wurtzite BeO, Co interstitial (Co$_\text{i}$) by r2SCAN (remark: the guest may have taken a host atom's site) => distance between Co and its nearest neighbor O in the +2 charge state 1.81 Å
ZnInGaO$_4$ (R3m, rhombohedral), Co on the Zn site (CoZn) by HSE06 => distance between Co and its nearest neighbor O in the +2 charge state 1.81 Å, Co off-site displacement, q = +2 0.02 Å, distance between Co and its nearest neighbor O in the +1 charge state 1.86 Å, Co off-site displacement, q = +1 0.10 Å, distance between Co and its nearest neighbor O in the 0 charge state 2.00 Å, Co off-site displacement, q = 0 0.07 Å
Cu2O (Pn-3m), Co on Cu's site by DD-RSH-CAM (remark: this charge state isn't settled) => distance between Co and its nearest neighbor O in the +2 charge state 1.86 Å, Co off-site displacement, q = +2 0.02 Å, distance between Co and its nearest neighbor O in the +1 charge state 1.86 Å, Co off-site displacement, q = +1 0.00 Å, distance between Co and its nearest neighbor O in the 0 charge state 1.86 Å, Co off-site displacement, q = 0 0.00 Å
rutile SnO$_2$ (P4$_2$/mnm, tetragonal), Co on the Sn site (CoSn) by r2SCAN => distance between Co and its nearest neighbor O in the 0 charge state 1.91 Å, Co off-site displacement, q = 0 0.00 Å
cubic perovskite SrTiO$_3$, Co on the Ti site (CoTi) by r2SCAN => distance between Co and its nearest neighbor O in the -3 charge state 2.03 Å, Co off-site displacement, q = -3 0.00 Å
tetragonal BaTiO$_3$ (P4mm, tetragonal), Co on the Ti site (CoTi) by r2SCAN (remark: the perfect host is probably unstable at 0 K; this charge state isn't settled) => distance between Co and its nearest neighbor O in the +1 charge state 1.78 Å, Co off-site displacement, q = +1 0.06 Å, distance between Co and its nearest neighbor O in the 0 charge state 1.81 Å, Co off-site displacement, q = 0 0.10 Å
m-ZrO$_2$, Co on the Zr site (CoZr) by HSE06 => distance between Co and its nearest neighbor O in the +3 charge state 1.70 Å, Co off-site displacement, q = +3 0.76 Å, distance between Co and its nearest neighbor O in the +2 charge state 1.80 Å, Co off-site displacement, q = +2 0.46 Å, distance between Co and its nearest neighbor O in the -1 charge state 1.92 Å, Co off-site displacement, q = -1 0.18 Å
wurtzite ZnO (P6$_3$mc, hexagonal), Co interstitial (Co$_\text{i}$) by HSE06 => distance between Co and its nearest neighbor O in the +2 charge state 2.01 Å, distance between Co and its nearest neighbor O in the +1 charge state 1.79 Å
macedonite (PbTiO$_3$), Co on the Ti site (CoTi) by DD-RSH-CAM (remark: this charge state isn't settled) => distance between Co and its nearest neighbor O in the +3 charge state 1.79 Å, Co off-site displacement, q = +3 0.16 Å, distance between Co and its nearest neighbor O in the -1 charge state 1.74 Å, Co off-site displacement, q = -1 0.13 Å, distance between Co and its nearest neighbor O in the -2 charge state 1.99 Å, Co off-site displacement, q = -2 0.11 Å
α-Ga2O3 (R-3c), interstitial Co by r2SCAN (remark: this charge state isn't settled) => distance between Co and its nearest neighbor O in the +2 charge state 2.03 Å
monoclinic HfO2 (P21/c), Co on Hf's site by DD-RSH-CAM => distance between Co and its nearest neighbor O in the +1 charge state 1.86 Å, Co off-site displacement, q = +1 0.34 Å, distance between Co and its nearest neighbor O in the 0 charge state 1.85 Å, Co off-site displacement, q = 0 0.34 Å, distance between Co and its nearest neighbor O in the -1 charge state 1.88 Å, Co off-site displacement, q = -1 0.21 Å
alpha-Al$_2$O$_3$ (R$\bar{3}$c, rhombohedral), Co on the Al site (CoAl) by HSE06 => distance between Co and its nearest neighbor O in the +1 charge state 1.85 Å, Co off-site displacement, q = +1 0.09 Å, distance between Co and its nearest neighbor O in the 0 charge state 1.91 Å, Co off-site displacement, q = 0 0.09 Å, distance between Co and its nearest neighbor O in the -2 charge state 2.03 Å, Co off-site displacement, q = -2 0.06 Å